DFT results

hexagonal Zr6NiGe2 (P-62m, hexagonal); PET-OMat-S (machine-learned potential); formation energy -0.59 eV/atom
ScGe2Sb3Te8 (Cm), sheet, 1 layer; rVV10; formation energy -0.06 eV/atom
rhombohedral MnPdS2 (R-3m, rhombohedral); HSE06 hybrid DFT (remark: doubtful: it includes the strain energy of another functional's geometry); formation energy -0.49 eV/atom
tetragonal Mg3PtAu2 (P4/mmm, tetragonal); rev-vdW-DF2 (remark: doubtful: it includes the strain energy of another functional's geometry); formation energy -0.70 eV/atom
Pt3Ir2Al (Cmmm); HSE06 hybrid DFT; formation energy -0.33 eV/atom
K2NaP (P63mc); DFT-LDA; formation energy -0.28 eV/atom
monoclinic La2AgSi2 (C2/m, monoclinic); DFT (PBEsol); formation energy -0.65 eV/atom
hexagonal Sc3Zr3MnBiSb (P-6, hexagonal); MACE-MPA-0 (machine-learned potential); formation energy -0.48 eV/atom
honeycomb lithium iridate; r²SCAN+rVV10; formation energy -1.59 eV/atom
BaSbAsO6 (P312); BEEF-vdW (remark: doubtful: it includes the strain energy of another functional's geometry); formation energy -1.84 eV/atom
tetragonal Ir5CuAl4 (P4/mmm, tetragonal); r²SCAN+rVV10 (remark: doubtful: it includes the strain energy of another functional's geometry); formation energy -0.80 eV/atom
orthorhombic Ni4CuRhAl8 (Cmmm, orthorhombic); HSE06 hybrid DFT; formation energy -0.17 eV/atom
triclinic PdGe3P2 (P1, triclinic); r2SCAN meta-GGA; formation energy -0.19 eV/atom
tetragonal Cu4Ni (I4/m, tetragonal); r²SCAN+rVV10; formation energy 0.02 eV/atom
Na4LiSbO5 (Cm); MACE-MPA-0 (machine-learned potential); formation energy -1.69 eV/atom
orthorhombic In5P2Sb3 (Immm, orthorhombic); r2SCAN meta-GGA; formation energy -0.03 eV/atom